EuNbO3 (Pm-3m): theory against experiment

Lattice constant a
- experiment: 4.028 Å (cubic perovskite)
- calculated, DFT (PBEsol): 4.005 Å